Simulation summary

- amorphous InGaZnO4 (cooled at 3 K/ps), O atom (bonded to 2 In, 1 Ga and 1 Zn; 3.13 Å from the defect) at an O vacancy (charge +2; the missing O was bonded to 2 Ga and 2 Zn; nearest metals Ga at 2.1 Å, Zn at 2.2 Å, Zn at 2.3 Å, Ga at 2.3 Å and In at 3.4 Å): HSE06 on r2SCAN geometries (remark: such values missed their lab check; a learned potential made the glass) ¹⁷O quadrupolar coupling constant C_Q -3.16 MHz